Calculated properties

monoclinic HfO2, Rh at the Hf position (Rh(Hf)), total magnetic moment 1 μB for q = 0 and 0 μB for q = -1; DD-r2SCAN + one-dimensional multiphonon theory with HSE06 coupling (remark: the host also self-traps holes; from an extrapolated curve; other routes probably dominate; such values missed their lab check badly, and real capture can be far faster); direct multiphonon-emission cross section for valence-band hole capture at 300 K, q = -1 6e-20 cm²